1. sodium-doped SnS with a dopant concentration of 10^18.6 cm⁻³, grown at 360 °C and anion share 1: VASP (PBEsol with hybrid band edges) (remark: an upper limit) log10 of the compensating charge density in e/cm³ 12
2. Ga-doped Ge (10^20.45 cm⁻³) grown at 600 °C: HSE (25% exact exchange in Si, 33% in Ge) defect energies in mass action (remark: an upper limit) log10 of the compensating charge density in e/cm³ 12
3. niobium-doped WS$_{2}$ with a dopant concentration of 10^20.55 cm⁻³, grown at 1100 °C and anion share 0.8: our DFT code (r²SCAN) (remark: an upper limit) log10 of the compensating charge density in e/cm³ 12
4. WSe2, doped with 10^20.6 cm⁻³ Nb, grown at 1100 °C with anion share 0: our DFT code (r²SCAN) (remark: an upper limit) log10 of the compensating charge density in e/cm³ 12
5. lithium-doped Cu$_{2}$O with a dopant concentration of 10^17.6 cm⁻³, annealed at 300 °C after growth at 300 °C, an anion share of 1 and a hydrogen partial pressure of 10^0 bar: our DFT code (r²SCAN) (remark: hydrogen from H2 or its compound with the anion, whichever gives it the lower chemical potential; an upper limit) log10 of the compensating charge density in e/cm³ 12
6. diamond (C), doped with 10^20.4 cm⁻³ B, grown at 1700 °C: VASP (PBEsol) (remark: an upper limit) log10 of the compensating charge density in e/cm³ 12